Computed values

When Cs₂NbF₄ (I4/mmm, No. 139) is calculated with PET-MAD-S 1.6 (machine-learned potential) (remark: without LO-TO splitting), the highest optical phonon frequency at Γ is 461 cm^-1.